DFT results

Compound  Symmetry  System  Functional  Remark  Distance from the vacancy site to its 4 nearest As neighbors [Å]
zinc-blende GaAs  F-43m  vacancy on Ga's site, charge -3  PBEsol  from a small supercell, whose images affect the defect strongly; a lower structure may have been missed; this charge state may not be the stable one  2.13